With r2SCAN molecular dynamics, we obtain for the recoil ejection of Zr from the surface of initially bare monoclinic ZrO2(-111), then modified (O replaced by 2 Cl: 3.0 per nm²) (kick along the outward normal to the Zr atom, which has 4 Zr-O and 2 Zr-Cl bonds to the surface and lies 2.35 Å below the highest atom, 1.33 nm² cell at 0 K, one trajectory after a recoil of 20.5 eV, the departing fragment being the kicked atoms with any ligands that hung on them, less any that have broken away) (remark: may be off, as the trajectory didn't conserve energy well) a restoring force on the departing fragment at 8.25 fs of 6.90 eV/Å, a restoring force on the departing fragment at 17.34 fs of 7.33 eV/Å, a restoring force on the departing fragment at 25.81 fs of 6.05 eV/Å, a restoring force on the departing fragment at 37.09 fs of 6.80 eV/Å, a restoring force on the departing fragment at 51.83 fs of 5.82 eV/Å and a restoring force on the departing fragment at 69.99 fs of 6.87 eV/Å.
With r2SCAN molecular dynamics, we obtain for the recoil ejection of GaCl from the surface of GaN(0001) with three Cl for every four top Ga atoms (collective outward surface-normal recoil of 8.724 eV on GaCl with its co-shared ligands, 3 Ga-N, 1 Ga-Cl and 1 Cl-Ga substrate bonds, Ga 2.12 Å below the highest atom, 1.05 nm² cell, 0 K, one trajectory, ejecta = kicked atoms and ligands that came along, less those that separated) (remark: may be off, as the trajectory didn't conserve energy well) a restoring force on the departing fragment at 14.48 fs of 4.57 eV/Å, a restoring force on the departing fragment at 30.21 fs of 5.06 eV/Å, a restoring force on the departing fragment at 49.86 fs of 2.82 eV/Å, a restoring force on the departing fragment at 75.12 fs of 1.54 eV/Å, a restoring force on the departing fragment at 106 fs of 1.03 eV/Å and a restoring force on the departing fragment at 148.1 fs of 0.38 eV/Å.